Calculated properties

At the r2SCAN on HSE06 geometries level, a Mg-for-In substitution next to a Zn-for-In substitution in c-In<sub>2</sub>O<sub>3</sub> (charge -1, spin 1/2, on the In site with 6 O at a mean 2.18 Å and the In site with 6 O at a mean 2.19 Å, about C1 symmetry, nucleus: In with 6 O at 2.13 to 2.25 Å, 4.8 Å from the atom with the most spin) (remark: this charge is never the stable one; the isotropic part lacks core polarization) shows an isotropic ¹¹⁵In hyperfine coupling a of -33.0 MHz and an axial ¹¹⁵In hyperfine coupling b (A∥ = a + 2b) of 1.70 MHz. According to HSE06, Li on Zn's site next to W on In's site in InGaZnO4 (P2/m) (Ga and Zn ordered in rows, charge 0, spin 1, on the In site with 6 O at a mean 2.19 Å, about C1 symmetry, nucleus: In with 6 O at 2.14 to 2.24 Å, 3.35 Å from the atom with the most spin) (remark: sensitive to the k-mesh; the isotropic part lacks core polarization) has an isotropic ¹¹⁵In hyperfine coupling a of 233 MHz and an axial ¹¹⁵In hyperfine coupling b (A∥ = a + 2b) of 2.47 MHz.